Computed values

formula & space group & method & result \\
\hline
LiTiPdGa & F4̄3m & SOGGA & elastic constant C44 116.6 GPa; VRH Poisson's ratio 0.271; longitudinal acoustic velocity (polycrystalline average) 5.741 km/s; transverse elastic wave velocity in the polycrystal 3.219 km/s; Debye temperature (elastic) 444.9 K \\
AuGa4AlSb6 & P3m1 & PET-OMAD-S (machine-learned potential) & elastic constant C44 9.66 GPa; VRH Poisson's ratio 0.362; longitudinal acoustic velocity (polycrystalline average) 3.446 km/s; transverse elastic wave velocity in the polycrystal 1.602 km/s; Debye temperature (elastic) 175.6 K \\
CdSnPAs & R3m & MACE-MPA-0 (machine-learned potential) & elastic constant C44 11.35 GPa; VRH Poisson's ratio 0.346; longitudinal acoustic velocity (polycrystalline average) 3.633 km/s; transverse elastic wave velocity in the polycrystal 1.761 km/s; Debye temperature (elastic) 194.2 K \\
Sc₂CuGa₃ & P3m1 & PET-OMat-S (machine-learned potential) & elastic constant C44 69.66 GPa; VRH Poisson's ratio 0.211; longitudinal acoustic velocity (polycrystalline average) 5.405 km/s; transverse elastic wave velocity in the polycrystal 3.272 km/s; Debye temperature (elastic) 414.4 K \\
Zn₃TiRh₄ & P4/mmm & PET-OMAD-S (machine-learned potential) & elastic constant C44 104.0 GPa; VRH Poisson's ratio 0.320; longitudinal acoustic velocity (polycrystalline average) 5.400 km/s; transverse elastic wave velocity in the polycrystal 2.779 km/s; Debye temperature (elastic) 390.8 K \\
ZrNb₂W & P4/mmm & PET-OMat-S (machine-learned potential) & elastic constant C44 26.59 GPa; VRH Poisson's ratio 0.388; longitudinal acoustic velocity (polycrystalline average) 4.290 km/s; transverse elastic wave velocity in the polycrystal 1.832 km/s; Debye temperature (elastic) 231.6 K \\
In3TiRh4 & P4/mmm & PET-OMAD-S (machine-learned potential) & elastic constant C44 81.65 GPa; VRH Poisson's ratio 0.332; longitudinal acoustic velocity (polycrystalline average) 4.948 km/s; transverse elastic wave velocity in the polycrystal 2.480 km/s; Debye temperature (elastic) 330.4 K \\
TaMo₅Rh₂ & P4̄m2 & MACE-MPA-0 (machine-learned potential) & elastic constant C44 57.43 GPa; VRH Poisson's ratio 0.367; longitudinal acoustic velocity (polycrystalline average) 5.646 km/s; transverse elastic wave velocity in the polycrystal 2.586 km/s; Debye temperature (elastic) 346.8 K \\
AgCu₂PSe₄ & I4̄2m & GGA-PBEsol & elastic constant C44 24.74 GPa; VRH Poisson's ratio 0.366; longitudinal acoustic velocity (polycrystalline average) 4.144 km/s; transverse elastic wave velocity in the polycrystal 1.904 km/s; Debye temperature (elastic) 230.8 K \\
barium hexafluorogermanate & R3̄ & r²SCAN & elastic constant C44 15.42 GPa \\
Rh₄NiIrAl₆ & I4/mmm & PET-OMat-S (machine-learned potential) & elastic constant C44 108.9 GPa; VRH Poisson's ratio 0.322; longitudinal acoustic velocity (polycrystalline average) 5.827 km/s; transverse elastic wave velocity in the polycrystal 2.986 km/s; Debye temperature (elastic) 419.6 K \\
ScZrTi2P2 & I4mm & MACE-MPA-0 (machine-learned potential) & elastic constant C44 82.13 GPa; VRH Poisson's ratio 0.263; longitudinal acoustic velocity (polycrystalline average) 7.087 km/s; transverse elastic wave velocity in the polycrystal 4.019 km/s; Debye temperature (elastic) 522.8 K \\